r2SCAN+rVV10 predicts that rocksalt europium(II) selenide has a C11 of 132 GPa, a C12 of 8.3 GPa and a C44 of 24.3 GPa. In experiments on it, the C11 is 116 GPa (cubic, 77 K), the C12 is 12 GPa (cubic, 77 K) and the C44 is 22.8 GPa (cubic, 77 K).